DFT results

Compound & Symmetry & Theory & Result \\
\hline
potassium promethium zirconium sulfide (K₂Pm₂ZrS₆) & C2/m, #12 & r2SCAN+rVV10 & size of the Zr NMR quadrupolar coupling C_Q 5.85 MHz; maximum zirconium nuclear quadrupole resonance (NQR) frequency 1.75 MHz \\
Sr-Fe-Al compound SrFe₄Al₈ & I4/mmm, #139 & r2SCAN & unscreened plasma frequency 3.88 eV; Fermi velocity v_F (rms) 4.31 ×10⁵ m/s; λ × ρ_0 16.2 ×10⁻¹⁶ Ω m²; min. plasma freq. 3.31 eV; highest plasma frequency ω_p in any direction 4.13 eV; ρ_0λ along the best axis 14.8 ×10⁻¹⁶ Ω m² \\